Calculated properties

H_i defect in amorphous Ga-Sn-Zn oxide, cation ratio Ga:Sn:Zn = 1:2:4, q = -1, O–H group with O–Zn = 2.08, 2.12 Å, O–Sn = 2.16 Å, H···O = 1.62 Å to the next O; r2SCAN (remark: a learned potential made the glass; this method's wavenumbers just missed their lab check); O-H stretching vibration wavenumber without anharmonic correction 3027 cm-1; O–H bond length 0.999 Å; Bader charge on H 0.62 e
H_i defect in amorphous In-Al-Zn oxide, cation ratio In:Al:Zn = 3:1:2, charge state +1, H forms a hydroxyl on an O with three In neighbours (2.23, 2.25, 2.29 Å), nearest other O 2.7 Å from H; r2SCAN (remark: a learned potential made the glass; this method's wavenumbers just missed their lab check); O-H stretching vibration wavenumber without anharmonic correction 3687 cm-1; O–H bond length 0.970 Å; Bader charge on H 0.58 e